{"formula": "Gd dopant on the Zr site at the 180° (010) domain wall in orthorhombic Pca2_1 ZrO2", "case": "defect at (0, 0, 0) of the nonpolar prototype cell, charge state -1, one per 54 Å² of a wall that preserves the tetragonal pattern and polar-layer registry", "xc": "r²SCAN+rVV10", "shortest Gd bond length at the most stable site at the domain wall [angstrom]": 2.23, "Bader atomic charge of Gd in the minimum-energy configuration at the domain wall [e]": 2.21, "min. Gd bond length (preferred domain) [angstrom]": 2.19, "q_Bader(Gd) in the preferred domain [e]": 2.21}